## ordered Cs0.5K0.5AgO2 [C2], biaxially strained by -2% in the (001) plane
r²SCAN results
volume: 22 Å³/atom

## MgLaCuP2 (magnesium lanthanum copper phosphide) [P3m1], biaxially strained by -0.8% in the (11-20) plane
r²SCAN results
volume: 20 Å³/atom

## TlSe-type InGaTe2 [I4/mcm], +2% biaxial strain in the (110) plane
HISS results
volume: 31 Å³/atom

## GaAlBAs3 [P3m1], pressurized to 2.5 GPa
PBEsol results
volume: 19 Å³/atom

## Zn4SeS3F4 [P1]
PBEsol results
volume: 20 Å³/atom

## Cu2HgZrSe2Te2 [Fmm2]
PET-OMAD-S (machine-learned potential) results
volume: 26 Å³/atom

## PoAlGaS4 [I-4]
PET-MAD-S 1.6 (machine-learned potential) results
volume: 24 Å³/atom

## Cu3Sc3SeS5 [P31m]
r²SCAN results
volume: 21 Å³/atom

## Zr2N (zirconium nitride) [P42/mnm]
r²SCAN results
volume: 16 Å³/atom

## ordered Hf0.5Ti0.5Sn2 [I422]
r2SCAN+D3(BJ)-ATM results
volume: 24 Å³/atom

## calcium nitride (Ca3N2) [P-3m1], biaxially strained by -1.2% in the (10-10) plane
PBEsol results
volume: 17 Å³/atom

## In4NAs3 [Amm2], -1.5% biaxial strain in the (001) plane
PBEsol results
volume: 24 Å³/atom